First-principles data

[r²SCAN] La4GeTe3 (space group Cmmm, no. 65): contrast of the reflectance between polarisations at 633 nm = 3 points, mean ε2 of the transitions between bands from 800 to 2500 nm = 4.8, mean absorption of a small sphere in water from 700 to 1350 nm = 13.6 μm² per μm³, mean absorption of a small sphere in water from 400 to 700 nm = 14.2 μm² per μm³
[PBEsol] La2ON (space group R-3m, no. 166), wavelength: 633, thickness: 10: contrast of the reflectance between polarisations at 633 nm = 7 points, mean absorption of a small sphere in water from 400 to 700 nm = 10.0 μm² per μm³, mean absorption of a small sphere in water from 700 to 1350 nm = 40.1 μm² per μm³, mean ε2 of the transitions between bands from 800 to 2500 nm = 0.5
[r²SCAN+rVV10] Nb2SrKO6 (space group P4/mmm, no. 123): contrast of the reflectance between polarisations at 633 nm = 1 points
[r²SCAN] CrCuCs2S4 (space group Fddd, no. 70): contrast of the reflectance between polarisations at 633 nm = 11 points, mean ε2 of the transitions between bands from 800 to 2500 nm = 1.2, mean absorption of a small sphere in water from 700 to 1350 nm = 2.14 μm² per μm³, mean absorption of a small sphere in water from 400 to 700 nm = 10.1 μm² per μm³
[r²SCAN+rVV10] In4AsSe3 (space group I4/mmm, no. 139): contrast of the reflectance between polarisations at 633 nm = 6 points, redness a* less yellowness b* = 15.2
[r²SCAN+rVV10] Pr3SbTe2 (space group Immm, no. 71): contrast of the reflectance between polarisations at 633 nm = 1 points, redness a* less yellowness b* = 2.2
[r²SCAN+rVV10] ZrSc2N3 (space group Immm, no. 71): contrast of the reflectance between polarisations at 633 nm = 23 points
[r²SCAN] Cu2MnAlSe4 (space group I-4): contrast of the reflectance between polarisations at 633 nm = 1 points, mean ε2 of the transitions between bands from 800 to 2500 nm = 6.2, mean absorption of a small sphere in water from 700 to 1350 nm = 14.2 μm² per μm³, mean absorption of a small sphere in water from 400 to 700 nm = 4.6 μm² per μm³